Computed values

crystal, symmetry, theory, atomic volume [Å³ per atom]
HfVO4, P21, GGA-PBEsol, 10.1
Y2Sc2Ga3N7, Imm2, r²SCAN, 11.6
TiTa2NbC4, P-1, SevenNet-l3i5 (machine-learned potential), 11.1
ordered Si0.625Ge0.375, P-43m, GGA-PBE, 21.6